Computed values

formula	space group	system	theory	result
CrP₂Se₆	R3	ε_biax = -1.5% in the (0001) plane	HSE06 hybrid DFT	calculated band gap 0.0 eV
SnHgRb₂Se₄	I4̄2m	at the lattice parameters of K₂HgSnSe₄	SevenNet-l3i5 (machine-learned potential)	bulk modulus 22 GPa
Ir7NiGe4	C2/m	-	SevenNet-l3i5 (machine-learned potential)	VRH shear modulus G 55.64 GPa; Young's modulus E in the Hill approximation 155.0 GPa; Hill-averaged Poisson ratio 0.393; isotropic aggregate V_P 4.423 km s⁻¹; shear sound speed (polycrystalline) 1.855 km s⁻¹; Debye temperature from elastic constants 256.1 K
Co₅Cu	Cmmm	-	mBEEF	electronic density of states near the Fermi level (within about 0.2 eV) 0.700 states/eV per atom; spin polarization P close to the Fermi level -61.81 %; largest local spin magnetic moment μ_spin 1.853 Bohr magnetons